Calculated properties

[r²SCAN+rVV10] Si₀.₅Ge₀.₅(100) with the buckled-dimer p(2×2) reconstruction, originally bare, with an adsorbed H density of 9.8 atoms nm⁻², 1.23 nm² cell (remark: a rebuilt layer, which a real surface needn't reach; from a provisional projection; one random arrangement of the alloy): mean H-Si ICOHP (added H bonded to 1 Si) = -6.07 eV, mean H-Si bond order ICOBI (added H bonded to 1 Si) = 0.94